- GaAlAs$_2$ (P-4m2) containing 1.4×10²¹ Mg atoms/cm³ in place of 12.5% of the Ga atoms, ordered alloy, periodically repeated neutral dopants, lattice constants fixed at the undoped r2SCAN values, no SOC: r2SCAN (remark: the same calculation in HSE06 missed its lab check) Burstein–Moss shift of the undoped host at the same hole concentration in the rigid-band approximation 0.392 eV, optical effective mass of the undoped host at the same hole concentration in the rigid-band approximation 0.510 m0, unscreened plasmon energy of the undoped host at matched hole density in the rigid-band approximation (RBA) 1.92 eV
- hydroxylated α-cristobalite SiO$_2$(101) (single silanols, 4.9 OH/nm²), band of the antisymmetric Hf-O stretch of OH bonded to Hf (mixed with the bend of OH bonded to Hf; one mode per cell) at the reacting site before the step O-Hf(C5H5)(OH)2* + H2O → O-Hf(OH)3* + CpH (earlier: HfCp(NMe2)3 binds at O-H and loses NMe2 as HNMe2, then H2O replaces the grafted group's NMe2 with OH, releasing HNMe2 (twice)), A$_{cell}$ = 1.6 nm²: r2SCAN+rVV10 (remark: not checked against measurements) IR intensity per cell from the dynamic dipole normal to the surface 0.1 km/mol
- ZrN [Fm$\bar{3}$m], boron at an interstitial site, kick-out geometry (lowest energy), B in the N site with the ejected N nearby, 1 N neighbours of B, host N moved off lattice positions: r2SCAN (remark: rough, from a coarse k-mesh) relaxation volume ΔV$_{rel}$ 13.7 Å³
- SiH2Cl2 adsorbed on Si-terminated TaSi2(10-12) precovered with 11.8 Si per nm², 1.53 nm² cell: RPBE//rev-vdW-DF2 (remark: the same calculation in rev-vdW-DF2 missed its lab check on clean surfaces; an adsorbed state may be short-lived; it binds differently on the clean surface) E$_{ads}$ − E$_{ads}$(clean surface), positive if weaker 0.27 eV
- PdSi [Pnma], self-supporting film (orientation (010), thickness 0.52 nm), 3 atomic layers thick, [001] transport direction, T = 300 K: RPBE on rescaled r2SCAN geometries (remark: not checked against measurements) ballistic conductance per unit width 3.55 G₀/nm, Sharvin conductance per unit cross section G$_{Sh}$/A 0.526 ×10¹⁵ S/m², ballistic conductance per area normalized to the bulk value 1.19, relative conductivity σ/σ$_{bulk}$ (constant-τ approximation, same τ for both) 0.819
- sapphire (Al$_2$O$_3$), substitutional nitrogen impurity at the oxygen site next to copper at an interstitial site, charge +2, spin 1, about C1 symmetry, nucleus: O with 1 Cu at 1.93 Å and 4 Al at 1.93 to 2.09 Å, 1.93 Å from the atom with the most spin, mean of 2 alike: PBEsol on HSE06 geometries (remark: the sign means little, as η is near 1) C$_Q$(¹⁷O) -3.10 MHz
- O vacancy near the interface of orthorhombic HfO$_2$(100) on amorphous SiO$_2$, 1.9 Å into the amorphous SiO2 from interface 1, total charge +1, reaction: Si-H-Si → Si-Si + H on a nearby anion: r2SCAN (remark: one path at one site in one model; not checked against measurements) E$_{TS}$ − E$_{IS}$ 1.50 eV, energy of the transition state relative to the final state 3.32 eV, reaction energy -1.81 eV
- H-terminated Si(100)-(2×1) with one H per dimer atom, reaction Si-H* + Ge(OEt)4 → Si-Ge(OEt)3* + EtOH (ligand exchange on a hydrogen-ended surface), lateral cell size 1.18 nm²: r2SCAN+rVV10 (remark: crowded by its periodic images) ΔZPE‡ relative to the adsorbed pre-reaction complex -0.01 eV, ZPE correction to the TS energy (relative to separated reactants) -0.01 eV
- amorphous multicomponent oxide with In, Ga and Zn cations in a mole ratio of 1:2:1, metal atom (of those within 4 Å) whose 1s level changes most at interstitial H (charge +1): HSE06 ΔSCF on r2SCAN geometries (remark: not checked against measurements; a learned potential made the glass; without the cell's charged background, about 0.2 eV higher per unit of positive charge; some sites include a lasting rearrangement of the glass) In 3d CLS (min. of 10 In sites, site BE minus average In BE in the defect-free film) 0.02 eV, In 3d core-level shift (CLS) from the mean In 3d BE of the defect-free film, maximum across the 10 sites that are In 1.05 eV, In 3d BE shift vs. the defect-free film's In mean (average of the 4 sites with 5 O as bonded neighbors) 0.67 eV, In 3d BE shift vs. the defect-free film's In mean (average of the 5 sites with 6 O as bonded neighbors) 0.18 eV, average Zn 2p binding energy shift for 13 sites occupied by Zn, with respect to the Zn average in the defect-free film 0.29 eV, Zn 2p CLS (min. of 13 Zn sites, site BE minus average Zn BE in the defect-free film) -0.39 eV
- formation of NiCl* and Cl* from NiCl$_2$* on the Ni/Si-terminated NiSi(111) slab with I preadsorbed at an areal density of 5.2 nm⁻², lateral cell area: 1.16 nm²: harmonic transition-state theory on rev-vdW-DF2 (remark: this method missed its lab check on clean surfaces' barriers; the layer rearranges into a higher form than its reference, and a lower one may exist; it may split as it lands; the barrier may be too high, as the path starts above the reactants' lowest state; the saddle has no imaginary mode on a rigid slab; the saddle is mainly another motion than the bond's breaking) log10 k$_f$(200 °C) in s⁻¹ 7.9, log10 k$_f$(300 °C) in s⁻¹ 8.7, log10 k$_f$(400 °C) in s⁻¹ 9.3
- CoAl [Pm$\bar{3}$m], compression ∥ [111], all other σ$_{ij}$ = 0: r2SCAN ε$_{trans}$ along [1$\bar{1}$0] at ε$_{axial}$ = −12% 2.2 %, ε$_{trans}$ along [1$\bar{1}$0] at ε$_{axial}$ = −14% 2.6 %, ε$_{trans}$ along [1$\bar{1}$0] at ε$_{axial}$ = −16% 3.0 %
- an extra Rh atom in silicon-rich hydrogenated amorphous silicon nitride (SiN:H) with 13% H, charge +1, Fermi level at mid-gap, mean over cells' lowest sites: r2SCAN+rVV10 on r2SCAN geometries (remark: not checked against measurements; the glass is a bond-switching model; the glass settled further in some cells) E$_{sol}$ (ref. bulk Rh) 1.00 eV, dissolution energy with respect to a free Rh atom -4.79 eV
- rock salt ZnO with Ga on 8.33% of the cation sites and compensating vacancies on 4.17% of the cation sites, stress-free, one quasi-random Zn42Ga4O48 cell: r2SCAN (remark: the same calculation in r2SCAN+rVV10 missed its lab check) total energy difference with respect to the wurtzite phase 154.5 meV per formula unit
- wurtzite ZnO [P63mc], Ag on Zn's site next to Li on Zn's site, charge 0, spin 1, about Cs symmetry, nucleus: O with 3 Zn at 1.95 to 1.99 Å and 1 Ag at 2.12 Å, 2.12 Å from the atom with the most spin, mean of 2 alike: HSE06 p-projected spin magnetization within the atom's PAW sphere 0.149 electrons
- slab model of the monoclinic HfO$_2$ (001) surface (P21/c, free-standing, 6 cation layers), (2×1) slab cell, clean, 1 Nb-for-Hf and 1 N-for-O substitutions per 53 Å² surface unit cell, dopants in the subsurface cation layer (second from the surface): PBEsol on r2SCAN+rVV10 geometries (remark: not checked against measurements) E$_{sol}$, Nb from monoclinic NbON, monoclinic HfO$_2$ given off 0.486 eV per Nb, doping-induced change in the vacuum level difference (dopant-side surface minus opposite surface) -0.14 eV
- Mg in place of one Si atom 5.4 Å below the Si-terminated C49-TiSi2(021) surface, axes a < c < b: rev-vdW-DF2 (remark: the real surface would probably be partly covered by its own adatoms) perpendicular height of magnesium measured from the outermost atoms of the clean surface -5.59 Å, shift of Mg from its lattice site 0.42 Å, shortest d(Mg–Si) 2.56 Å, shortest d(Mg–Ti) 2.65 Å, QTAIM charge of Mg 1.40 e, max. host atom displacement 0.18 Å
- SiH$_3$CH$_3$* → SiH$_2$CH$_3$* + H* on Si-precovered Co/Si-terminated CoSi(100) (13.7 Si/nm²), lateral cell area: 1.17 nm²: rev-vdW-DF2 (remark: this method missed its lab check on clean surfaces' barriers; it binds differently on the clean surface) transition-state destabilisation relative to the clean surface, both energies referenced to the gas (positive = less stable) 1.29 eV
- TiTaN2 [I41/amd], Mg on Ta's site, an ordered alloy: PBEsol on r2SCAN geometries (remark: not checked against measurements) defect formation energy of dissolved Mg, chemical potentials fixed by bulk Mg and bulk Ta -0.30 eV
- beta-SiC, substitutional aluminum impurity at the silicon site next to a carbon antisite on the silicon site, 3C polytype, charge 0, spin 1/2, about Cs symmetry, nucleus: Si with 4 C at 1.88 to 1.93 Å, 3.31 Å from the atom with the most spin, mean of 2 alike: r2SCAN on HSE06 geometries Voronoi atomic spin population ρ -0.002 electrons
- reactant complex of the gas-phase ligand exchange Hf(N(CH3)2)4 + AlH(CH3)2 → HfH(N(CH3)2)3 + Al(N(CH3)2)(CH3)2, 2S+1 = 1: ωB97X-D3(BJ) Hf–N distance (bond broken in the reaction) 2.24 Å, MBO(Hf–N) for the bond broken during the reaction 0.60, Al–H distance (bond broken in the reaction) 1.61 Å, MBO(Al–H) for the bond broken during the reaction 0.92, r(Hf–H) for the bond made in the reaction 3.35 Å, bond order (Mayer) of the Hf–H bond formed on going from reactants to products 0.05
- m-phase HfO$_2$(010) film between TiN(001) contacts with 7.5 added oxygen atoms per square nanometer, Ti atom (bonded to 5 N at 2.08 to 2.17 Å and 1 O at 2.09 Å; bonded to the added O; 4.4 Å into the electrode from the electrode's other outer plane) at interstitial O (2.4 Å into the electrode from the electrode's outer plane) in a stack: PBEsol ΔSCF on r2SCAN geometries (remark: atoms' shifts narrowly missed their lab check; one small model of the interface; includes a wider rearrangement of the stack) Ti 2p chemical shift relative to the same atom in the absence of the defect 0.11 eV, Ti 2p initial-state shift referenced to the same atom without the defect 0.18 eV, contribution of final-state screening to the titanium 2p XPS shift compared with the same atom without the defect -0.07 eV
- interstitial H in amorphous Sn-Zn oxide (Sn:Zn = 1:1), 155-atom sample no. 3: DD-PBE0 + transition-state theory with r2SCAN prefactors (remark: a learned potential made the glass; the activation energy is too high, to judge by measurements on In-Ga-Zn oxides) log10 D$_{eff}$ [cm²/s] (T = 100 °C, E$_F$ = CBM, trapping at q = -1) -17.0, log10 D$_{eff}$ [cm²/s] (T = 200 °C, E$_F$ = CBM, trapping at q = -1) -13.6, log10 D$_{eff}$ [cm²/s] (T = 300 °C, E$_F$ = CBM, trapping at q = -1) -11.5, log10 D$_{eff}$ [cm²/s] (T = 400 °C, E$_F$ = CBM, trapping at q = -1) -10.1
- hexagonal La2O3 [P-3m1], Zr on La's site next to interstitial O, charge +2, at a 6-fold site of O, C1 symmetry, local vibrational mode: the only one found about its light atoms, mainly a stretch of O-O: r2SCAN fraction of the mode's kinetic energy on one O atom 1.37 Å from the defect O atom 0.51, fraction of the mode's kinetic energy localized on the defect's O atom 0.48, inclination to the c axis of the motion of the oxygen atom in the defect 80 deg
- o-Hf$_{0.5}$Zr$_{0.5}$O$_2$(100) on a-SiO$_2$, O atom (bonded to 2 Si at 1.59 Å with an angle of 145°; 4.7 Å from the defect's centre; 5.8 Å into the amorphous SiO2 from the other interface) at an O vacancy (charge 0; 3.0 Å into the amorphous SiO2 from the interface) in a stack: HSE06 (remark: one small model of the interface; the alloy is an ordered stand-in) O IAO charge (ground state) -0.93 e